Computed values

When Li on the Sn site in IrSn2 (space group Fm-3m, no. 225) (1 in 16) is calculated with TPSS (remark: doubtful: it includes the strain energy of another functional's geometry), the substitution energy is 0.27 eV.
When Mn on the Pd site (site 2 of 4) in Pd9Ni2Te (space group P4/mmm, no. 123) (1 in 18) is calculated with r²SCAN (remark: doubtful: the cells may be in different spin or electronic states, so their differences needn't come from the stated change), the substitution energy is -1.52 eV.
We ran TM on Pb on the In site (4-fold site) in InBr2 (space group Pnna, no. 52) (1 in 16) (remark: doubtful: it includes the strain energy of another functional's geometry) and found that its substitution energy is 1.11 eV.
When Co on the Pd site (14-fold site) in MgYPd5P2 (space group P4/mmm, no. 123) (1 in 20) is calculated with r2SCAN+rVV10, the substitution energy is 1.53 eV.
We ran r²SCAN on La on the U site (18-fold site) in U2Ni12P7 (space group P-6, no. 174) (1 in 4) (remark: doubtful) and found that its substitution energy is -0.44 eV.
When Si substituting for C in Ti3PtC2 (space group P63/mmc) (1 in 16) is calculated with BLYP (remark: doubtful: it includes the strain energy of another functional's geometry), the substitution energy is 3.58 eV.
When Ga on the Si site (site 6 of 9) in Ge5Si9C2 (space group Cm, no. 8) (1 in 27) is calculated with PET-MAD-S 1.6 (machine-learned potential), the substitution energy is 0.42 eV.
When Al substituting for Mo in α-MoB2 (space group P6/mmm) (1 in 8) is calculated with optPBE-vdW, the substitution energy is 0.58 eV.